DFT results

BaSrAs2 (space group P-62m), at 300 K
functional: r2SCAN+rVV10
a-axis κ_ph within one 100 nm crystallite: 1.4 W m⁻¹ K⁻¹
single-grain lattice thermal conductivity κ_l (b axis, 100 nm grain): 1.4 W m⁻¹ K⁻¹
c-axis κ_ph within one 100 nm crystallite: 1.2 W m⁻¹ K⁻¹

orthorhombic potassium rhodanide, conduction electrons
functional: r2SCAN+SOC
absolute Seebeck coefficient S(T = 600 K) at doping level N = 1e+18 cm⁻³: -680 uV/K
absolute Seebeck coefficient S(T = 600 K) at doping level N = 1e+19 cm⁻³: -482 uV/K
absolute Seebeck coefficient S(T = 600 K) at doping level N = 1e+20 cm⁻³: -287 uV/K
absolute Seebeck coefficient S(T = 600 K) at doping level N = 1e+21 cm⁻³: -114 uV/K